DFT results

With DFT-r2SCAN, we obtain for BaMg6Zn4 in P-6m2 a unit-cell edge length a of 7.818 Å and a lattice constant c of 4.539 Å.
Calculations on Hg2ZnCdS4 in Cm with MS-B86bl yield an average volume per atom of 24.7 Å³/atom.
With MACE-MPA-0+D3(BJ) (machine-learned potential), we obtain for Ge_S in CuAu-type copper indium sulfide (1 in 16) a substitution energy E_sub of 1.96 eV.
With SOGGA11, we obtain for Sn_Mg^{×} (site 1 of 2) in Mg2PbSnSe4 in Pmm2, no. 25 (32-atom cell, from the pure elements) an E_f of 1.82 eV.
With BEEF-vdW, we obtain for a free-standing 2D crystal of TaGeTe4 a WF of 4.63 eV.
Calculations on PdNiSn2 in P-3m1 with DFT-PBEsol yield an elastic stiffness constant C13 of 96.16 GPa, an elastic stiffness constant C33 of 201.1 GPa, an elastic stiffness constant C44 of 75.01 GPa, a Poisson's ratio (Hill) of 0.344, a v_L (polycrystal) of 4.473 km s⁻¹ and a speed of sound (shear waves, polycrystal) of 2.179 km s⁻¹.
With DFT-HSE06, we obtain for SrPt2In2 in C2/m a computed electronic band gap of 0.00 eV.
With DFT-PBEsol, we obtain for Ag3Te in P6_3/mmc, no. 194 an E_f of 0.04 eV/atom.